DFT results

With scalar-relativistic LDA, we obtain for an isolated pair of neutral S and Rb atoms (lowest electronic state found, head-on collision, by centre-of-mass energy) (remark: not checked against measurements) an apsis of the collision at 1000 eV of 0.526 Å and an apsis of the collision at 3000 eV of 0.3499 Å.
Calculations on an isolated pair of neutral H and Zn atoms (lowest electronic state found, head-on collision, by centre-of-mass energy) with scalar-relativistic r2SCAN (remark: not checked against measurements) yield an apsis of the collision at 1000 eV of 0.1608 Å and an apsis of the collision at 3000 eV of 0.0813 Å.
Calculations on an isolated pair of neutral Be and Ta atoms (lowest electronic state found, head-on collision, by centre-of-mass energy) with scalar-relativistic ωB97M-V (remark: not checked against measurements) yield an apsis of the collision at 300 eV of 0.577 Å, an apsis of the collision at 1000 eV of 0.3848 Å and an apsis of the collision at 3000 eV of 0.2461 Å.
With scalar-relativistic CCSD(T), we obtain for a system of two uncharged Ir atoms in free space (lowest electronic state found, head-on collision, by centre-of-mass energy) (remark: not checked against measurements; lacks spin-orbit coupling, which matters here; less sure, as one determinant describes the pair poorly) an apsis of the collision at 1 eV of 1.807 Å.
With scalar-relativistic ωB97M-V, we obtain for a free pair of neutral zinc and germanium atoms (lowest electronic state found, head-on collision, by centre-of-mass energy) (remark: not checked against measurements) an apsis of the collision at 1 eV of 1.905 Å, an apsis of the collision at 3 eV of 1.747 Å, an apsis of the collision at 10 eV of 1.509 Å, an apsis of the collision at 30 eV of 1.263 Å, an apsis of the collision at 100 eV of 1.005 Å and an apsis of the collision at 300 eV of 0.794 Å.
Calculations on a free pair of neutral iron and gold atoms (lowest electronic state found, head-on collision, by centre-of-mass energy) with scalar-relativistic PBE0 (remark: not checked against measurements) yield an apsis of the collision at 1000 eV of 0.651 Å and an apsis of the collision at 3000 eV of 0.4739 Å.
With scalar-relativistic r2SCAN, we obtain for an isolated pair of neutral Sb and Te atoms (lowest electronic state found, head-on collision, by centre-of-mass energy) (remark: not checked against measurements) an apsis of the collision at 1 eV of 2.053 Å, an apsis of the collision at 3 eV of 1.971 Å, an apsis of the collision at 10 eV of 1.800 Å, an apsis of the collision at 30 eV of 1.565 Å, an apsis of the collision at 100 eV of 1.265 Å and an apsis of the collision at 300 eV of 1.007 Å.
With scalar-relativistic Hartree-Fock, we obtain for an isolated pair of neutral Y atoms (lowest electronic state found, head-on collision, by centre-of-mass energy) (remark: not checked against measurements) an apsis of the collision at 1 eV of 2.433 Å, an apsis of the collision at 3 eV of 2.156 Å, an apsis of the collision at 10 eV of 1.815 Å, an apsis of the collision at 30 eV of 1.509 Å, an apsis of the collision at 100 eV of 1.190 Å and an apsis of the collision at 300 eV of 0.914 Å.
Calculations on an isolated pair of neutral Be and Re atoms (lowest electronic state found, head-on collision, by centre-of-mass energy) with scalar-relativistic CCSD(T) (remark: not checked against measurements; lacks spin-orbit coupling, which matters here) yield an apsis of the collision at 1 eV of 1.765 Å, an apsis of the collision at 3 eV of 1.555 Å, an apsis of the collision at 10 eV of 1.297 Å, an apsis of the collision at 30 eV of 1.047 Å and an apsis of the collision at 100 eV of 0.793 Å.
With scalar-relativistic Hartree-Fock, we obtain for a free pair of neutral titanium and yttrium atoms (lowest electronic state found, head-on collision, by centre-of-mass energy) (remark: not checked against measurements) an apsis of the collision at 3000 eV of 0.3917 Å.
Calculations on an isolated pair of neutral C and Al atoms (lowest electronic state found, head-on collision, by centre-of-mass energy) with scalar-relativistic MP2 (remark: not checked against measurements) yield an apsis of the collision at 1000 eV of 0.2806 Å and an apsis of the collision at 3000 eV of 0.1537 Å.
Calculations on a free pair of neutral gallium and gold atoms (lowest electronic state found, head-on collision, by centre-of-mass energy) with scalar-relativistic PBE0 (remark: not checked against measurements) yield an apsis of the collision at 1 eV of 1.826 Å, an apsis of the collision at 3 eV of 1.750 Å, an apsis of the collision at 10 eV of 1.597 Å, an apsis of the collision at 30 eV of 1.397 Å, an apsis of the collision at 100 eV of 1.147 Å and an apsis of the collision at 300 eV of 0.908 Å.
Calculations on an isolated pair of neutral Li and Ca atoms (lowest electronic state found, head-on collision, by centre-of-mass energy) with scalar-relativistic CCSD(T) (remark: not checked against measurements) yield an apsis of the collision at 1000 eV of 0.2483 Å and an apsis of the collision at 3000 eV of 0.1319 Å.
With scalar-relativistic LDA, we obtain for a free pair of neutral oxygen and magnesium atoms (lowest electronic state found, head-on collision, by centre-of-mass energy) (remark: not checked against measurements) an apsis of the collision at 1 eV of 1.307 Å, an apsis of the collision at 3 eV of 1.254 Å, an apsis of the collision at 10 eV of 1.132 Å, an apsis of the collision at 30 eV of 0.943 Å, an apsis of the collision at 100 eV of 0.668 Å and an apsis of the collision at 300 eV of 0.4742 Å.
Calculations on a free pair of neutral phosphorus and barium atoms (lowest electronic state found, head-on collision, by centre-of-mass energy) with scalar-relativistic r2SCAN (remark: not checked against measurements) yield an apsis of the collision at 1 eV of 1.957 Å, an apsis of the collision at 3 eV of 1.860 Å, an apsis of the collision at 10 eV of 1.665 Å, an apsis of the collision at 30 eV of 1.426 Å, an apsis of the collision at 100 eV of 1.127 Å and an apsis of the collision at 300 eV of 0.830 Å.
Calculations on a free pair of neutral titanium and rhodium atoms (lowest electronic state found, head-on collision, by centre-of-mass energy) with scalar-relativistic r2SCAN (remark: not checked against measurements) yield an apsis of the collision at 300 eV of 0.799 Å, an apsis of the collision at 1000 eV of 0.591 Å and an apsis of the collision at 3000 eV of 0.407 Å.
With scalar-relativistic PBE0, we obtain for a free pair of neutral sulfur and rhodium atoms (lowest electronic state found, head-on collision, by centre-of-mass energy) (remark: not checked against measurements) an apsis of the collision at 1 eV of 1.605 Å, an apsis of the collision at 3 eV of 1.545 Å, an apsis of the collision at 10 eV of 1.413 Å, an apsis of the collision at 30 eV of 1.229 Å, an apsis of the collision at 100 eV of 0.999 Å and an apsis of the collision at 300 eV of 0.786 Å.
Calculations on a free pair of neutral copper and arsenic atoms (lowest electronic state found, head-on collision, by centre-of-mass energy) with scalar-relativistic LDA (remark: not checked against measurements) yield an apsis of the collision at 1000 eV of 0.567 Å and an apsis of the collision at 3000 eV of 0.3956 Å.
With scalar-relativistic Hartree-Fock, we obtain for a free pair of neutral zirconium and barium atoms (lowest electronic state found, head-on collision, by centre-of-mass energy) (remark: not checked against measurements) an apsis of the collision at 1 eV of 2.531 Å, an apsis of the collision at 3 eV of 2.253 Å, an apsis of the collision at 10 eV of 1.917 Å, an apsis of the collision at 30 eV of 1.610 Å, an apsis of the collision at 100 eV of 1.282 Å and an apsis of the collision at 300 eV of 0.987 Å.
With scalar-relativistic r2SCAN, we obtain for an isolated pair of neutral Ag atoms (lowest electronic state found, head-on collision, by centre-of-mass energy) (remark: not checked against measurements) an apsis of the collision at 1000 eV of 0.705 Å and an apsis of the collision at 3000 eV of 0.509 Å.
With scalar-relativistic PBE0, we obtain for a free pair of neutral helium and aluminum atoms (lowest electronic state found, head-on collision, by centre-of-mass energy) (remark: not checked against measurements) an apsis of the collision at 1000 eV of 0.1589 Å and an apsis of the collision at 3000 eV of 0.0783 Å.
Calculations on a free pair of neutral strontium and osmium atoms (lowest electronic state found, head-on collision, by centre-of-mass energy) with scalar-relativistic ωB97M-V (remark: not checked against measurements) yield an apsis of the collision at 300 eV of 0.943 Å, an apsis of the collision at 1000 eV of 0.703 Å and an apsis of the collision at 3000 eV of 0.517 Å.
With scalar-relativistic PBE0, we obtain for a free pair of neutral oxygen and phosphorus atoms (lowest electronic state found, head-on collision, by centre-of-mass energy) (remark: not checked against measurements) an apsis of the collision at 1000 eV of 0.3242 Å and an apsis of the collision at 3000 eV of 0.1939 Å.
With scalar-relativistic ωB97M-V, we obtain for a free pair of neutral lithium and scandium atoms (lowest electronic state found, head-on collision, by centre-of-mass energy) (remark: not checked against measurements) an apsis of the collision at 1000 eV of 0.2513 Å and an apsis of the collision at 3000 eV of 0.1353 Å.